Calculated properties

According to rVV10, Sn₃SeS₅ (R3) has an elastic stiffness c13 of 17.35 GPa, an elastic stiffness c33 of 32.42 GPa, an elastic stiffness c44 of 9.86 GPa and a Poisson's ratio (Voigt–Reuss–Hill average) of 0.266.

At the PET-OMAD-S (machine-learned potential) level, ordered Mg₀.₅Hg₀.₅Te (P4̄m2) shows a volume of 34 Å³/atom.

According to hybrid DFT (HSE06), LaIrGe₂Sn (I4mm) (remark: without LO-TO splitting) has a highest Γ-point phonon frequency of 252 1/cm.

At the DFT-PBEsol level, Be₃CdTe₄ (Pmm2) shows a lowest optical phonon frequency at Γ (imaginary shown as negative) of 46.35 1/cm.